Computed values

crystal  theory  result
Pm-3m MgAg(110) on Fm-3m CaO(100), fit 2  r²SCAN+rVV10  shortest distance across 2.19 Å; interface dipole 2.38 eV
ThNi<sub>2</sub>(10-10)/BeTe(110) interface  r²SCAN+rVV10  shortest distance across 2.19 Å; interface dipole 0.460 eV
ZrSiS(001)/rhombohedral GeTe(11-20) interface  r²SCAN+rVV10  shortest distance across 3.09 Å; interface dipole 0.122 eV
ZrGeO<sub>4</sub>(001)/trigonal GeO<sub>2</sub>(10-11) interface  r²SCAN+rVV10  shortest distance across 1.83 Å
Rh(100)/YTaO<sub>4</sub>(001) interface  r²SCAN+rVV10  shortest distance across 2.04 Å; interface dipole 0.525 eV
C(0001) [P63/mmc] on Ag2BaSnSe4(010) [I222]  r²SCAN+rVV10  shortest distance across 3.43 Å; interface dipole -0.255 eV
V<sub>3</sub>B<sub>2</sub>(100)/Sr<sub>3</sub>Sn<sub>2</sub>O<sub>7</sub>(100) interface  r²SCAN+rVV10  shortest distance across 1.90 Å; interface dipole 2.61 eV
LuPd(110)/Lu<sub>2</sub>Si<sub>2</sub>O<sub>7</sub>(010) interface, lattice match 4  r²SCAN+rVV10  shortest distance across 2.07 Å; interface dipole 1.86 eV
WC(10-10)/Cu<sub>2</sub>ZnSnSe<sub>4</sub>(100) interface  r²SCAN+rVV10  shortest distance across 1.90 Å; interface dipole 0.838 eV
MoN(11-20)/ZnGa<sub>2</sub>O<sub>4</sub>(111) interface, lattice match 2  r²SCAN+rVV10  shortest distance across 1.99 Å; interface dipole 1.84 eV
Ar(111)/Si(111) interface, lattice match 4  r²SCAN+rVV10  shortest distance across 3.95 Å
MgAg(100)/c-BN(110) interface  r²SCAN+rVV10  shortest distance across 2.15 Å; interface dipole -0.795 eV